Simulation summary

Compound & Case & Method & Remark & Polar displacement of the cations relative to the anions in the film's middle (in-plane magnitude) [Å] & Polar displacement of the cations relative to the anions in the film's middle (out-of-plane magnitude) [Å] \\
\hline
T-phase (P42/nmc) Hf$_{0.5}$Zr$_{0.5}$O$_{2}$ (101) film with 5 layers of metal ions and vacuum on both sides & 2 H$_{2}$O adsorbed on each side of the slab per 45 Å² cell, Hf and Zr on alternating planes, indexed to a 3.6 × 3.6 × 5.2 Å bulk cell & r2SCAN+rVV10 & not checked against measurements; it may have no barrier to the lower form; only metastable & 0.021 & 0.001 \\